orthorhombic ordered TiSi₀.₅Ge₀.₅ (Pmmm); r2SCAN meta-GGA; density of states within about 0.4 eV of the Fermi energy 0.564 states/eV per atom
tetragonal TiNbN₂ (I4₁/amd); WC; density of states within about 0.4 eV of the Fermi energy 0.470 states/eV per atom
VSiC2 (P3m1); DFT (PBE); density of states within about 0.4 eV of the Fermi energy 0.450 states/eV per atom
orthorhombic MgScB₄ (Pmmm), Li-on-Mg substitution (Li_Mg), substitution level 1/4; DFT (PBE); density of states within about 0.4 eV of the Fermi energy 0.190 states/eV per atom
Sn2Si3C4Ge (Cm), B substituting for C (site 3 of 4), 1 in 12; DFT (PBEsol); density of states within about 0.4 eV of the Fermi energy 0.076 states/eV per atom
orthorhombic TiGeSi (Imm2), Al-on-Ge substitution (Al_Ge), dopant: Al, 20%; revPBE; density of states within about 0.4 eV of the Fermi energy 0.575 states/eV per atom
TaWS3Se (P3m1); r2SCAN meta-GGA (remark: doubtful); density of states within about 0.4 eV of the Fermi energy 0.324 states/eV per atom
FeCoPtNi (Cm); DFT (PBEsol); density of states within about 0.4 eV of the Fermi energy 0.961 states/eV per atom; near-EF spin polarization -46.32 %; max. atomic spin moment ms 2.709 μ_B; E_mix (ref. FePt₂Ni and FeCo₂Ni, both Pmm2) -15.85 meV per atom